## free-standing HfO<sub>2</sub> slab (parent phase: tetragonal P42/nmc, orientation: (101), cation layers: 5), H<sub>2</sub>O adsorbed on both surfaces at 5 per 45 Å² each, indexed to lattice parameters 3.6, 3.6 and 5.2 Å
r2SCAN+rVV10 results
remark: this method missed its lab check; it may have no barrier to the lower form; only metastable
surface energy σ (mean of both faces, relative to the crystal and free H2O at 0 K): -0.6 J m⁻²
adsorption energy per H<sub>2</sub>O relative to the bare film (negative if favorable): -1.186 eV